Computed values

monoclinic HfO2, (H(i) + V(Hf)) complex, lowest-energy configuration for each charge state by HSE06 (remark: not checked against measurements) => P_min (q = -3, E_F at VBM), lowest principal value of the elastic dipole tensor P_ij (P > 0 for expansion) 1.9 eV, second-largest principal value of the elastic dipole tensor P_ij at q = -3 with the Fermi level at the valence band edge (positive sign for expansion) 4.1 eV, largest eigenvalue of the defect force-dipole tensor at charge -3, with the Fermi level at the valence band edge (positive when the defect expands the lattice) 16.8 eV
β-Ga2O3 (C2/m), Re on Ga's site, in its lowest form at each charge by r2SCAN (remark: the supercell may bias an open shell's anisotropy; not checked against measurements) => P_min (q = +1, E_F at VBM), lowest principal value of the elastic dipole tensor P_ij (P > 0 for expansion) 3.7 eV, second-largest principal value of the elastic dipole tensor P_ij at q = +1 with the Fermi level at the valence band edge (positive sign for expansion) 5.9 eV, largest eigenvalue of the defect force-dipole tensor at charge +1, with the Fermi level at the valence band edge (positive when the defect expands the lattice) 7.0 eV
α-Al2O3 (R-3c), vacancy of Al next to interstitial H, in its lowest form at each charge by HSEsol (remark: not checked against measurements) => P_min (q = -2, E_F at VBM), lowest principal value of the elastic dipole tensor P_ij (P > 0 for expansion) -2.0 eV, second-largest principal value of the elastic dipole tensor P_ij at q = -2 with the Fermi level at the valence band edge (positive sign for expansion) 8.8 eV, largest eigenvalue of the defect force-dipole tensor at charge -2, with the Fermi level at the valence band edge (positive when the defect expands the lattice) 13.1 eV
Si, Y(i) defect, lowest-energy configuration for each charge state by HSE06 => P_min (q = +2, E_F at VBM), lowest principal value of the elastic dipole tensor P_ij (P > 0 for expansion) 15.1 eV, second-largest principal value of the elastic dipole tensor P_ij at q = +2 with the Fermi level at the valence band edge (positive sign for expansion) 15.7 eV, largest eigenvalue of the defect force-dipole tensor at charge +2, with the Fermi level at the valence band edge (positive when the defect expands the lattice) 15.7 eV
cubic diamond (C), O(C) defect, lowest-energy configuration for each charge state by DD-r²SCAN => P_min (q = -1, E_F at VBM), lowest principal value of the elastic dipole tensor P_ij (P > 0 for expansion) -3.9 eV, second-largest principal value of the elastic dipole tensor P_ij at q = -1 with the Fermi level at the valence band edge (positive sign for expansion) 17.4 eV, largest eigenvalue of the defect force-dipole tensor at charge -1, with the Fermi level at the valence band edge (positive when the defect expands the lattice) 28.8 eV
low quartz (O2Si), (F(i) + N(O)) complex, lowest-energy configuration for each charge state by HSE06 (remark: the supercell may bias an open shell's anisotropy; not checked against measurements) => P_min (q = +1, E_F at VBM), lowest principal value of the elastic dipole tensor P_ij (P > 0 for expansion) 0.2 eV, second-largest principal value of the elastic dipole tensor P_ij at q = +1 with the Fermi level at the valence band edge (positive sign for expansion) 2.2 eV, largest eigenvalue of the defect force-dipole tensor at charge +1, with the Fermi level at the valence band edge (positive when the defect expands the lattice) 3.0 eV
HfZrO4 (Pc), W on Hf's site next to a vacancy of Zr, an ordered alloy, in its lowest form at each charge by r2SCAN (remark: the supercell may bias an open shell's anisotropy; not checked against measurements) => P_min (q = -4, E_F at VBM), lowest principal value of the elastic dipole tensor P_ij (P > 0 for expansion) 0.1 eV, second-largest principal value of the elastic dipole tensor P_ij at q = -4 with the Fermi level at the valence band edge (positive sign for expansion) 14.6 eV, largest eigenvalue of the defect force-dipole tensor at charge -4, with the Fermi level at the valence band edge (positive when the defect expands the lattice) 17.4 eV
GaN, Li(Ga) defect, lowest-energy configuration for each charge state by HSE06 (remark: not checked against measurements) => P_min (q = -2, E_F at VBM), lowest principal value of the elastic dipole tensor P_ij (P > 0 for expansion) 0.9 eV, second-largest principal value of the elastic dipole tensor P_ij at q = -2 with the Fermi level at the valence band edge (positive sign for expansion) 0.9 eV, largest eigenvalue of the defect force-dipole tensor at charge -2, with the Fermi level at the valence band edge (positive when the defect expands the lattice) 4.4 eV
zincblende Si0.5Ge0.5 (#216), Ag(Si) defect, ordered alloy, ground-state structure in each charge state by DD-r²SCAN (remark: the spin is unsure; not checked against measurements) => P_min (q = -1, E_F at VBM), lowest principal value of the elastic dipole tensor P_ij (P > 0 for expansion) 0.6 eV, second-largest principal value of the elastic dipole tensor P_ij at q = -1 with the Fermi level at the valence band edge (positive sign for expansion) 1.6 eV, largest eigenvalue of the defect force-dipole tensor at charge -1, with the Fermi level at the valence band edge (positive when the defect expands the lattice) 9.2 eV
N2OSi2 (#36), B(Si) defect, lowest-energy configuration for each charge state by DD-r²SCAN (remark: the supercell may bias an open shell's anisotropy; not checked against measurements) => lowest principal elastic dipole moment at charge 0 (positive sign: defect expands the lattice) -9.9 eV, P_2 (q = 0), elastic dipole tensor eigenvalue with P_1 ≤ P_2 ≤ P_3 (positive for expansion) -7.4 eV, largest principal value of the elastic dipole tensor in charge state 0 (positive for lattice expansion) -6.6 eV
wurtzite AlN (P63mc), Mn on Al's site, in its lowest form at each charge by DD-r²SCAN (remark: not checked against measurements) => lowest principal elastic dipole moment at charge 0 (positive sign: defect expands the lattice) -0.2 eV, P_2 (q = 0), elastic dipole tensor eigenvalue with P_1 ≤ P_2 ≤ P_3 (positive for expansion) 6.7 eV, largest principal value of the elastic dipole tensor in charge state 0 (positive for lattice expansion) 6.7 eV
OZn, He(i) defect, lowest-energy structure on the migration pathway by PBEsol (remark: not checked against measurements) => lowest principal elastic dipole moment at charge 0 (positive sign: defect expands the lattice) 1.9 eV, P_2 (q = 0), elastic dipole tensor eigenvalue with P_1 ≤ P_2 ≤ P_3 (positive for expansion) 3.2 eV, largest principal value of the elastic dipole tensor in charge state 0 (positive for lattice expansion) 3.2 eV
GaInO4Zn (#10), (V(Zn) + N(O)) complex, chemically ordered cations, lowest-energy relaxed structure in each charge state by DD-r²SCAN (remark: the supercell may bias an open shell's anisotropy; not checked against measurements) => P_min (q = -2, E_F at VBM), lowest principal value of the elastic dipole tensor P_ij (P > 0 for expansion) -3.2 eV, second-largest principal value of the elastic dipole tensor P_ij at q = -2 with the Fermi level at the valence band edge (positive sign for expansion) 5.5 eV, largest eigenvalue of the defect force-dipole tensor at charge -2, with the Fermi level at the valence band edge (positive when the defect expands the lattice) 7.8 eV
FeSi-type CoSi, Fe(Co) defect by PBEsol (remark: not checked against measurements) => lowest eigenvalue of the elastic dipole tensor (positive for lattice expansion) 0.1 eV, middle principal value of the elastic dipole tensor P_ij (positive = expands the crystal) 1.0 eV, largest eigenvalue of the defect force-dipole tensor (positive when the defect expands the lattice) 1.0 eV
CuAu-I ordered In0.5Ga0.5As, Ge(i) defect, ordered alloy, at the energy minimum of the migration path by HSE06 (remark: a rival form or path lies close; not checked against measurements) => P_min (q = +2, E_F at VBM), lowest principal value of the elastic dipole tensor P_ij (P > 0 for expansion) 8.9 eV, second-largest principal value of the elastic dipole tensor P_ij at q = +2 with the Fermi level at the valence band edge (positive sign for expansion) 13.3 eV, largest eigenvalue of the defect force-dipole tensor at charge +2, with the Fermi level at the valence band edge (positive when the defect expands the lattice) 13.3 eV
beta-N4Si3, C(Si) defect, lowest-energy configuration for each charge state by DD-r²SCAN (remark: the supercell may bias an open shell's anisotropy; not checked against measurements) => P_min (q = +1, E_F at VBM), lowest principal value of the elastic dipole tensor P_ij (P > 0 for expansion) -22.7 eV, second-largest principal value of the elastic dipole tensor P_ij at q = +1 with the Fermi level at the valence band edge (positive sign for expansion) -7.9 eV, largest eigenvalue of the defect force-dipole tensor at charge +1, with the Fermi level at the valence band edge (positive when the defect expands the lattice) 5.4 eV